According to PET-OMAD-S (machine-learned potential), fluorite-type tin dioxide (Fm-3m) has an energy relative to the rutile structure of 226.8 meV/atom.